First-principles data

zinc-blende GaAs (space group F-43m, #216), W-for-Ga substitution, charge +1, spin 1, about Td symmetry, nucleus: As with 4 Ga at 2.45 to 2.46 Å, 6.18 Å from the atom with the most spin, mean of 12 alike / DFT-HSE06 (remark: the isotropic part lacks core polarization; in a test radical the isotropic part was over 25% off the all-electron value) / isotropic ⁷⁵As hyperfine coupling a 2.61 MHz / axial ⁷⁵As hyperfine coupling b (A∥ = a + 2b) 0.22 MHz